According to DFT-PBE, Al1 As1 Au1 I1 [R3m, no. 160] has a lowest ω$_{opt}$(Γ) (< 0 if imaginary) of -29.23 cm⁻¹.
According to DFT-PBE, tetragonal hafnium dioxide ((001) biaxial strain, ε = -1%) has a lattice strain perpendicular to the (001) planes of 0.447 %.
According to DFT-PBE, InAlO3 [R32] has a compression modulus of 187 GPa.
At the AM05 level, yttrium monoaluminate [I4/mcm, no. 140] shows a calculated energy band gap of 3.67 eV.
According to optB86b-vdW, O1 Pb3 Sn1 [Pm$\bar{3}$m, no. 221] has a cell volume per atom of 25.4 Å^3/atom.
At the PET-OMat-S (machine-learned potential) level, NiPt [P3m1] (-1.6% biaxial strain in the (11-20) plane) shows a cell volume per atom of 13.3 Å^3/atom.
Experimentally, Ru (P63/mmc) has a Young's modulus of 411.88 GPa. Experimentally, Ru (hcp, P63/mmc) has a shear modulus of 173 GPa (298 K, annealed). At the LAK level, face-centered cubic ruthenium metal shows a density of states N(E) averaged over approximately E$_F$ ± 0.2 eV of 1.107 states/eV per atom, a mean carrier speed at the Fermi energy of 6.743 10⁵ m/s, a modulus of rigidity (Hill average) of 173.1 GPa, an aggregate Young's modulus Y (VRH) of 430.8 GPa, a second-order elastic constant C$_{11}$ of 431.3 GPa and a second-order elastic constant C$_{12}$ of 205.0 GPa.
According to DFT-PBEsol, Na2Zn2SiSe [P4mm] has a lowest ω$_{opt}$(Γ) (< 0 if imaginary) of 37.61 cm⁻¹.